Task: estimate the r2SCAN+rVV10 result for a Cl atom (bonded to In; accepting an H bond from O; one of 3 alike) of intact adsorbed InCl3 on hydroxylated α-Al2O3(0001), with 15.3 bridging OH per nm² (coverage 0.73 per nm²).
Answer: r(Cl-In) 2.40 Å, H···A distance as acceptor A in O–H···A 2.08 Å and vertical distance above the highest heavy atom of the adsorbate-free surface 2.9 Å

Q: What does r2SCAN+rVV10 give for a Cl atom (bonded to In; one of 3 alike) of gaseous indium trichloride (InCl3) (free gas-phase molecule)?
A: The r(Cl-In) is 2.30 Å.

Q: What does r2SCAN+rVV10 give for a Cl atom (bonded to In) of intact adsorbed InCl3 on clean amorphous InGaZnO4 (coverage = 0.86/nm2) (remark: one small patch, and a learned potential made the glass)?
A: The r(Cl-In) is 2.34 Å and the vertical distance above the highest heavy atom of the adsorbate-free surface is 1.2 Å.